First-principles data

We ran PBEsol on Si<sub>5</sub>Yb<sub>3</sub> (space group P31m, trigonal) and found that its DOS within ~0.4 eV of E<sub>F</sub> is 3.202 states/eV per atom.

When neutral V<sub>N</sub> in B<sub>2</sub>NRh<sub>2</sub>Sr (space group I4/mmm, tetragonal) (30-atom supercell) is calculated with PBEsol, the DOS within ~0.4 eV of E<sub>F</sub> is 0.237 states/eV per atom.

When neutral V<sub>Zr</sub> in NbSbZr (space group Pnma, orthorhombic) (24-atom supercell) is calculated with r2SCAN+D3(BJ)-ATM+SOC, the DOS within ~0.4 eV of E<sub>F</sub> is 0.432 states/eV per atom.

When Ca substituting for Y (site 2 of 2) in YPtAs (space group P63/mmc) (6.25% Ca) is calculated with r²SCAN, the DOS within ~0.4 eV of E<sub>F</sub> is 0.236 states/eV per atom.

When B<sub>N</sub> in MoN (space group P3m1, trigonal) (1 of 18 replaced) is calculated with HSE06, the DOS within ~0.4 eV of E<sub>F</sub> is 0.417 states/eV per atom.

We ran r2SCAN+rVV10 on Sn<sub>Mg</sub> in Co<sub>4</sub>MgZr (space group F-43m, cubic) (1 of 4 replaced) and found that its DOS within ~0.4 eV of E<sub>F</sub> is 0.896 states/eV per atom, its spin polarization near the Fermi level is -48.32 %, its net μ<sub>spin</sub> per cell is 21.58 μ_B and its largest local magnetic moment (spin contribution) is 1.661 μ_B.

When a neutral Zn vacancy (site 4 of 7) in CaPdZn11 (space group P-1) (26-atom cell) is calculated with OFR2, the DOS within ~0.4 eV of E<sub>F</sub> is 0.341 states/eV per atom.

We ran r²SCAN on neutral S<sub>Au</sub> in AuCu<sub>2</sub>GaS<sub>4</sub> (space group I-42m, tetragonal) (32-atom supercell) and found that its DOS within ~0.4 eV of E<sub>F</sub> is 0.569 states/eV per atom.

We ran rev-vdW-DF2 on C<sub>N</sub> in Hf<sub>6</sub>NO (space group R-3, rhombohedral) (1 of 4 replaced) and found that its DOS within ~0.4 eV of E<sub>F</sub> is 0.532 states/eV per atom.

We ran r²SCAN on As<sub>2</sub>Pd (space group Pa-3, cubic) and found that its DOS within ~0.4 eV of E<sub>F</sub> is 0.227 states/eV per atom.

We ran PBEsol on LaSbSn<sub>2</sub> (space group P4/mmm, tetragonal) and found that its DOS within ~0.4 eV of E<sub>F</sub> is 0.613 states/eV per atom.

We ran r²SCAN on Sr2NiCu3Si2 (space group P3m1) and found that its DOS within ~0.4 eV of E<sub>F</sub> is 0.386 states/eV per atom.

We ran HSE12 on Li<sub>Cu</sub> (4-fold site) in Cu<sub>3</sub>GaGe<sub>4</sub>Y<sub>2</sub> (space group C222, orthorhombic) (1 of 9 replaced) and found that its DOS within ~0.4 eV of E<sub>F</sub> is 0.127 states/eV per atom.

When Au substituting for Cu (site 1 of 3) in Ca3Cu4 (space group R-3) (1 in 16) is calculated with PBEsol, the DOS within ~0.4 eV of E<sub>F</sub> is 0.458 states/eV per atom.

We ran PBEsol on Mo10B5C (space group P2) (close pair) and found that its DOS within ~0.4 eV of E<sub>F</sub> is 0.532 states/eV per atom.

When Ba<sub>3</sub>Ge<sub>2</sub>InZn (space group C2/c, monoclinic) is calculated with r2SCAN+SOC, the DOS within ~0.4 eV of E<sub>F</sub> is 0.521 states/eV per atom.

We ran r²SCAN on a neutral H interstitial in Ta5AlSi2 (space group I4/mcm) (32-atom cell) and found that its DOS within ~0.4 eV of E<sub>F</sub> is 0.258 states/eV per atom.

When Ga substituting for Si in La2RhSi3 (space group P6/mmm) (1 in 12) is calculated with r2SCAN+SOC, the DOS within ~0.4 eV of E<sub>F</sub> is 0.462 states/eV per atom.

When FeGa<sub>4</sub>IrY<sub>2</sub> (space group Amm2, orthorhombic) is calculated with PBEsol (remark: not the ground state), the DOS within ~0.4 eV of E<sub>F</sub> is 0.758 states/eV per atom, the spin polarization near the Fermi level is -29.30 % and the largest local magnetic moment (spin contribution) is 1.866 μ_B.

We ran vdW-DF-cx on a neutral Ir-on-In antisite in IrInO4 (space group I41md) (24-atom cell) and found that its DOS within ~0.4 eV of E<sub>F</sub> is 0.512 states/eV per atom.

When neutral Si<sub>Ge</sub> in Ge<sub>2</sub>Ni<sub>3</sub>SiTi<sub>3</sub> (space group P-62m, hexagonal) (27-atom supercell) is calculated with LDA, the DOS within ~0.4 eV of E<sub>F</sub> is 0.732 states/eV per atom.

We ran r2SCAN+SOC on Al<sub>4</sub>Cu<sub>3</sub>Pt<sub>5</sub>Ru<sub>2</sub> (space group Amm2, orthorhombic) and found that its DOS within ~0.4 eV of E<sub>F</sub> is 0.629 states/eV per atom.

We ran LDA on Sb<sub>W</sub> (site 2 of 4) in STe<sub>3</sub>W<sub>2</sub> (space group Pm, monoclinic) (Sb doping level: 25%) and found that its DOS within ~0.4 eV of E<sub>F</sub> is 0.440 states/eV per atom.

We ran r²SCAN on Ni<sub>Ir</sub> (site 1 of 3) in Ir<sub>5</sub>Ta<sub>3</sub> (space group Cmmm, orthorhombic) (1 of 20 replaced) and found that its DOS within ~0.4 eV of E<sub>F</sub> is 0.661 states/eV per atom.

When a neutral Zn vacancy in RhPt2Zn (space group Cmmm) (32-atom cell) is calculated with r²SCAN, the DOS within ~0.4 eV of E<sub>F</sub> is 0.749 states/eV per atom.

We ran PBEsol on a neutral Ir-on-Zn antisite in SrIrCuZn (space group R3m) (32-atom cell) and found that its DOS within ~0.4 eV of E<sub>F</sub> is 0.491 states/eV per atom.

We ran PBEsol on Mo<sub>5</sub>Ta<sub>4</sub>W (space group P4/mmm, tetragonal) and found that its DOS within ~0.4 eV of E<sub>F</sub> is 0.595 states/eV per atom.

We ran HSE06 on neutral Ti<sub>i</sub> in CuSi<sub>4</sub>Ti<sub>4</sub> (space group C2/m, monoclinic) (27-atom supercell) and found that its DOS within ~0.4 eV of E<sub>F</sub> is 0.360 states/eV per atom.

When neutral V<sub>Y</sub> (site 3 of 3) in Al<sub>4</sub>LaY<sub>5</sub> (space group P4/mmm, tetragonal) (40-atom supercell) is calculated with PBEsol, the DOS within ~0.4 eV of E<sub>F</sub> is 0.740 states/eV per atom.

We ran r²SCAN on MnFe2Pt2Ni (space group P4/mmm) (remark: not the ground state) and found that its DOS within ~0.4 eV of E<sub>F</sub> is 0.600 states/eV per atom, its spin polarization near the Fermi level is -53.56 % and its largest local magnetic moment (spin contribution) is 3.874 μ_B.

When As<sub>C</sub> (site 1 of 3) in C<sub>3</sub>Ge<sub>3</sub>Si<sub>5</sub>Sn (space group Pmm2, orthorhombic) (1 of 12 replaced) is calculated with r²SCAN, the DOS within ~0.4 eV of E<sub>F</sub> is 0.090 states/eV per atom.

We ran PBEsol on Mg3Lu4Co2 (space group P2/m) and found that its DOS within ~0.4 eV of E<sub>F</sub> is 0.857 states/eV per atom.